Calculations on ordered PdTe0.5Se0.5S (Pc) (ε_[001] = +2.4%, uniaxial) with PBEsol (remark: doubtful: it relaxed to a cell whose proportions differ from the given one's by over 8%) yield a strain energy E_s of 0.313 meV per atom and a tension-positive uniaxial stress of 0.238 GPa.
Calculations on W2MoSi6 (C222) ((100)-plane biaxial strain: +2.4%, cell clamped out of plane) with PET-OMAD-S (machine-learned potential) yield a strain energy E_s of 23.74 meV per atom and a mean biaxial stress (tension positive) of 11.14 GPa.